Computed values

orthorhombic PdLi4 (space group Immm, no. 71) was studied in BEEF-vdW, where its mean atomic volume equals 16.1 Å3/atom.